Calculated properties

HSE06 gives the lanthanum–titanium complex (La_Zr–Ti_Zr) in monoclinic zirconium(IV) oxide (P21/c) (charge 0, spin 1/2, about C1 symmetry, nucleus: O with 1 O at 2.16 Å and 3 Zr at 2.16 to 2.20 Å, with the most spin) (remark: a lower, rearranged state exists) a principal component of A(¹⁷O) with the smallest absolute value of 36.9 MHz, a ¹⁷O principal hyperfine coupling constant (middle by magnitude) of 37.7 MHz, a ¹⁷O principal hyperfine coupling constant (largest in magnitude) of -267 MHz and a core contribution to the ¹⁷O Fermi contact term of 87.4 MHz. HSE06 gives Hf on Al's site in θ-Al2O3 (C2/m) (charge 0, spin 1/2, on the Al site with 6 O at a mean 1.93 Å, about Cs symmetry, nucleus: O with 2 Al at 1.76 to 1.81 Å and 1 Hf at 2.04 Å, 2.04 Å from the atom with the most spin, mean of 2 alike) a principal component of A(¹⁷O) with the smallest absolute value of -19.4 MHz, a ¹⁷O principal hyperfine coupling constant (middle by magnitude) of -19.8 MHz, a ¹⁷O principal hyperfine coupling constant (largest in magnitude) of -44.2 MHz and a core contribution to the ¹⁷O Fermi contact term of 4.56 MHz. HSE06 gives a substitutional aluminum impurity at the yttrium site in cubic yttrium sesquioxide (charge +2, spin 1, on the Y site with 6 O at a mean 2.28 Å, about C2 symmetry, nucleus: O with 4 Y at 2.22 to 2.38 Å, 2.74 Å from the atom with the most spin, mean of 2 alike) a principal component of A(¹⁷O) with the smallest absolute value of -0.77 MHz, a ¹⁷O principal hyperfine coupling constant (middle by magnitude) of -0.86 MHz, a ¹⁷O principal hyperfine coupling constant (largest in magnitude) of -20.3 MHz and a core contribution to the ¹⁷O Fermi contact term of 5.51 MHz. HSE06 gives a substitutional potassium impurity at the gallium site in monoclinic gallium sesquioxide (charge +1, spin 3/2, on the Ga site with 4 O at a mean 1.84 Å, about C1 symmetry, nucleus: O with 3 Ga at 1.86 to 2.05 Å, 5.41 Å from the atom with the most spin) (remark: a lower, rearranged state exists) a principal component of A(¹⁷O) with the smallest absolute value of -6.08 MHz, a ¹⁷O principal hyperfine coupling constant (middle by magnitude) of -6.10 MHz, a ¹⁷O principal hyperfine coupling constant (largest in magnitude) of -41.1 MHz and a core contribution to the ¹⁷O Fermi contact term of 9.92 MHz. HSE06 gives a substitutional bromine impurity at the oxygen site in m-hafnium(IV) oxide (charge +2, spin 1/2, on the O site with 3 Hf at a mean 2.08 Å, about C1 symmetry, nucleus: O with 3 Hf at 2.09 to 2.16 Å, 4.42 Å from the atom with the most spin) (remark: this charge is never the stable one) a principal component of A(¹⁷O) with the smallest absolute value of -0.45 MHz, a ¹⁷O principal hyperfine coupling constant (middle by magnitude) of -0.57 MHz, a ¹⁷O principal hyperfine coupling constant (largest in magnitude) of -13.1 MHz and a core contribution to the ¹⁷O Fermi contact term of 3.37 MHz. HSE06 predicts that a substitutional lead impurity at the silicon site in α-quartz silicon(IV) oxide (charge -1, spin 1/2, about C1 symmetry, nucleus: O with 1 Si at 1.59 Å and 1 Pb at 2.18 Å, 2.18 Å from the atom with the most spin) has a principal component of A(¹⁷O) with the smallest absolute value of -70.9 MHz, a ¹⁷O principal hyperfine coupling constant (middle by magnitude) of -71.3 MHz, a ¹⁷O principal hyperfine coupling constant (largest in magnitude) of -197 MHz and a core contribution to the ¹⁷O Fermi contact term of 34.5 MHz. HSE06 gives La on Zr's site next to a vacancy of O in HfZrO4 (Pc) (polar orthorhombic phase, Hf and Zr in alternate (001) planes, charge 0, spin 1/2, on the O site with 1 Hf and 2 Zr at a mean 2.11 Å, about C1 symmetry, nucleus: O with 2 Zr at 2.05 to 2.28 Å and 2 Hf at 2.13 to 2.25 Å, 5.48 Å from the atom with the most spin) a principal component of A(¹⁷O) with the smallest absolute value of -7.69 MHz, a ¹⁷O principal hyperfine coupling constant (middle by magnitude) of -7.73 MHz, a ¹⁷O principal hyperfine coupling constant (largest in magnitude) of -12.7 MHz and a core contribution to the ¹⁷O Fermi contact term of 1.08 MHz. HSE06 gives Li on Mg's site in MgO (Fm-3m) (charge 0, spin 1/2, about C4v symmetry, nucleus: O with 5 Mg at 2.14 to 2.21 Å and 1 Li at 2.30 Å, with the most spin) (remark: HSE06, which gave the structure, may spread the hole too far) a principal component of A(¹⁷O) with the smallest absolute value of 62.7 MHz, a ¹⁷O principal hyperfine coupling constant (middle by magnitude) of 62.7 MHz, a ¹⁷O principal hyperfine coupling constant (largest in magnitude) of -238 MHz and a core contribution to the ¹⁷O Fermi contact term of 84.5 MHz.